{"compound": "1L-MoTe2/1L-ZrSe3", "method": "r²SCAN+rVV10", "interlayer binding energy per unit area [meV/Å^2]": 17.16, "interlayer spacing [Å]": 3.694, "interfacial dipole [eV]": -0.025}